- hafnium zirconium nitride HfZrN₂ (P4/mmm), using the HfTiN₂ cell parameters: DFT (PBEsol) average nearest-neighbor distance 2.181 Å, Zr-site bond length averaged over the 6 nearest neighbours 2.186 Å
- HfSi2C3 (P3m1), on the lattice of TiSi2C3: DFT (PBEsol) average nearest-neighbor distance 1.881 Å, Hf-site bond length averaged over the 4 nearest neighbours 2.059 Å
- Ge₃SiO₈ (R3̄), ε_biax = +2.4% in the (0001) plane, all other strains zero: DFT (PBEsol) average nearest-neighbor distance 1.885 Å, d_min(Ge–first shell) 1.932 Å, longest Ge–neighbour distance in the first coordination sphere 1.993 Å
- InAl₂P₂As (P3m1), applied [11̄00]–[112̄0] shear of +2.25%: DFT (PBE) average nearest-neighbor distance 2.446 Å, d_min(In–first shell) 2.572 Å, longest In–neighbour distance in the first coordination sphere 2.579 Å
- scandium aluminum nitride Sc₃Al₂N₅ (Immm), applied [100]–[001] shear of +4.5%: DFT (PBEsol) average nearest-neighbor distance 2.057 Å, d_min(Sc–first shell) 2.136 Å, longest Sc–neighbour distance in the first coordination sphere 2.246 Å
- CdZn2S2Se (Imm2), on the lattice of MgZn2S2Se: DFT (PBEsol) average nearest-neighbor distance 2.353 Å, Cd-site bond length averaged over the 4 nearest neighbours 2.544 Å
- cesium yttrium cadmium selenide CsYCdSe₃ (Cmcm), applied [010]–[001] shear of +2.4%: DFT (PBEsol) average nearest-neighbor distance 2.815 Å, d_min(Cd–first shell) 2.587 Å, longest Cd–neighbour distance in the first coordination sphere 2.660 Å
- CoNi3GeSi3 (Pm), +2% biaxial strain in the (001) plane, other dimensions held: DFT (PBEsol) average nearest-neighbor distance 2.297 Å, d_min(Ge–first shell) 2.340 Å, longest Ge–neighbour distance in the first coordination sphere 2.720 Å
- potassium lanthanum fluoride KLaF₄ (P6̄m2), using the AgLaF₄ cell parameters: DFT (PBEsol) average nearest-neighbor distance 2.364 Å, K-site bond length averaged over the 3 nearest neighbours 2.352 Å
- Cu4InAu3Sn4 (P4mm), +1.6% biaxial strain in the (001) plane, other dimensions held: DFT (PBE) average nearest-neighbor distance 2.750 Å, d_min(Au–first shell) 2.709 Å, longest Au–neighbour distance in the first coordination sphere 3.293 Å
- gallium aluminum nitride GaAl₃N₄ (Cm), ε_biax = -1.5% in the (001) plane, all other strains zero: DFT (PBEsol) average nearest-neighbor distance 1.878 Å, d_min(Al–first shell) 1.866 Å, longest Al–neighbour distance in the first coordination sphere 1.891 Å
- In2NAs (P3m1), +1% biaxial strain in the (0001) plane, other dimensions held: DFT (PBEsol) average nearest-neighbor distance 2.303 Å, d_min(In–first shell) 2.170 Å, longest In–neighbour distance in the first coordination sphere 2.318 Å